Within r²SCAN, Sc3Co2Ga [P4/mmm] (no spin) is found to have a near-Fermi-level density of states (DOS, window half-width ≈ 0.4 eV) of 0.569 states/eV per atom.
CuIn₂PtO₆ (copper indium platinum oxide) [No. 146] was studied in PBEsol+DMFT, where its calculated band gap E_g equals 2.5 eV.
Within WC, Sc₃VRu₄ intermetallic [No. 166] (biaxially strained by +0.75% in the (0001) plane) is found to have a calculated band gap E_g of 0.0 eV.
C₂H₂N₂Se [No. 62] was studied in r2SCAN-L (remark: doubtful), where its harmonic mean of the directional hole effective masses equals 3.322 m_0.
Within r²SCAN, LiCuAg₂Cl₄ (lithium copper silver chloride) [No. 42] is found to have a mean atomic volume of 23 Å³/atom.
Within PET-OMat-S (machine-learned potential), In4NP3 [P3m1] is found to have an elastic stiffness constant C44 of 26.54 GPa, a polycrystalline Poisson's ratio ν (Hill average) of 0.296, an empirically predicted hardness H_V of 4.647 GPa, a polycrystalline longitudinal sound velocity of 4.635 km s⁻¹, a transverse wave speed c_T in a polycrystalline solid of 2.493 km s⁻¹ and a θ_D from the mean sound velocity of 288.4 K.
SnGe [Amm2] was studied in PET-OMAD-S (machine-learned potential), where its formation energy per atom equals 0.1 eV per atom.
Within rVV10, C₅H₁₂S₄ [No. 82] is found to have an elastic stiffness constant C11 of 20.66 GPa, an elastic stiffness constant C12 of 12.91 GPa, an elastic stiffness constant C13 of 7.42 GPa, an elastic stiffness constant C33 of 22.34 GPa and an elastic stiffness constant C44 of 0.15 GPa.
MgZnSe₂ (magnesium zinc selenide) [No. 156] was studied in r²SCAN, where its electron band mass equals 0.16 m_0.
Within r²SCAN, SrAuO₂ (strontium gold oxide) [No. 166] is found to have an elastic stiffness constant C13 of 57.80 GPa, an elastic stiffness constant C33 of 142.0 GPa, an elastic stiffness constant C44 of 6.57 GPa, a polycrystalline Poisson's ratio ν (Hill average) of 0.400, a polycrystalline longitudinal sound velocity of 3.485 km s⁻¹ and a transverse wave speed c_T in a polycrystalline solid of 1.426 km s⁻¹.
Zr₈Fe₃Pt intermetallic [No. 21] was studied in HSE06 (remark: doubtful: it includes the strain energy of another functional's geometry), where its formation energy per atom equals 0.0 eV per atom.
Within r²SCAN, InGa3AsSb3 [Pmm2] is found to have a mean atomic volume of 29 Å³/atom.
Within HSE06, BeCdHgS3 [Cm] is found to have a calculated minimum direct band gap of 2.144 eV, a modulus of rigidity (Hill average) of 27.44 GPa, a Hill-averaged Young's modulus of 72.60 GPa, a polycrystalline Poisson's ratio ν (Hill average) of 0.323, a polycrystalline longitudinal sound velocity of 4.388 km s⁻¹ and a transverse wave speed c_T in a polycrystalline solid of 2.245 km s⁻¹.
Within SevenNet-0 (machine-learned potential), Ag₈CuBi₃ intermetallic [No. 156] (remark: without LO-TO splitting) is found to have a top zone-centre optical mode of 192 1/cm.
Within r²SCAN, Ta₃Nb₄Ru₆ intermetallic [No. 166] is found to have a mean atomic volume of 16 Å³/atom.
CoAg₃ intermetallic [No. 221] was studied in GGA-PBEsol, where its mean atomic volume equals 15 Å³/atom.
Within r2SCAN+D3(BJ), NbTe2 [Fmm2] is found to have a density of 7.087 g/cm^3, a mean nearest-neighbour (NN) spacing of 2.794 angstrom, a unit cell dimension a of 3.699 angstrom, a unit cell dimension b of 13.88 angstrom, a lattice parameter c of 6.355 angstrom and a mean distance d_avg of the 4 nearest atoms from the Te site of 3.005 angstrom. Measurements on NbTe2 (C2/m) find a density of 7.6 g/cm³.
Within r2SCAN+D3(BJ), HfSn2PtS8 [P2/m] is found to have a mean distance d_avg of the 3 nearest atoms from the S site of 2.520 angstrom.
LaCr₄Se₈ (lanthanum chromium selenide) [No. 166] (FM ordering) was studied in HSE06, where its largest atomic spin magnetic moment equals 3.179 μB.
Within r2SCAN+rVV10, TiCoIrAg intermetallic [No. 93] (remark: doubtful) is found to have a near-Fermi-level density of states (DOS, window half-width ≈ 0.4 eV) of 0.643 states/eV per atom, a spin polarization near the Fermi level of -38.02 % and a largest atomic spin magnetic moment of 1.680 μB.
Ti₃S₅Se [No. 146] was studied in HSE06, where its calculated minimum direct band gap equals 1.035 eV.
Within revTPSS, TiPt₃ intermetallic [No. 59] (at the lattice parameters of TiAu₃) (remark: doubtful: the average over energy may be far from the value at the Fermi level itself, and can even change the other way) is found to have a near-Fermi-level density of states (DOS, window half-width ≈ 0.2 eV) of 0.539 states/eV per atom.
CNH₆F [No. 160] was studied in HSE06+D3, where its unit cell dimension a equals 4.368 angstrom, its lattice parameter c equals 13.34 angstrom, its density equals 1.154 g/cm^3 and its mean nearest-neighbour (NN) spacing equals 1.126 angstrom.
Within PET-OMat-S (machine-learned potential), Bi₂Ga₅AsSb₂ [No. 119] (remark: without LO-TO splitting) is found to have a top zone-centre optical mode of 212 1/cm.
Within HSE06+D3(BJ), C8O4Se2 [Pca21] is found to have an electron band mass of 2.51 m_0.
VIr₃ intermetallic [No. 139] was studied in PET-OMat-S (machine-learned potential), where its elastic stiffness constant C44 equals 240.8 GPa, its polycrystalline Poisson's ratio ν (Hill average) equals 0.249, its polycrystalline longitudinal sound velocity equals 5.582 km s⁻¹, its transverse wave speed c_T in a polycrystalline solid equals 3.227 km s⁻¹ and its θ_D from the mean sound velocity equals 441.0 K.
PdCrO₄ (palladium chromium oxide) [No. 65] (uud spin arrangement) was studied in LDA, where its total magnetic moment per atom equals 0.1 μB/atom.
Sn₅S₂SeTe₂ [No. 107] (P = 2 GPa) was studied in r²SCAN, where its mean atomic volume equals 28 Å³/atom.
Within r²SCAN, Ag₂BaGeSe₃S [No. 8] (biaxially strained by -1.5% in the (010) plane) is found to have an E_strain of 2.834 meV atom⁻¹ and an average in-plane stress (tensile positive) of -1.125 GPa.
TaNb₂Cr₄Mo intermetallic [No. 47] was studied in LAK, where its near-Fermi-level density of states (DOS, window half-width ≈ 0.2 eV) equals 0.630 states/eV per atom.
SrSnS3 [Cmcm] was studied in PET-MAD-S 1.6 (machine-learned potential), where its lowest zone-center optical phonon frequency (negative if imaginary) equals 63.81 1/cm.
CdZn2HgSe3Te [Cc] was studied in HSE06, where its E − E(Cm order, 67% unlike pairs) equals 7.007 meV atom⁻¹.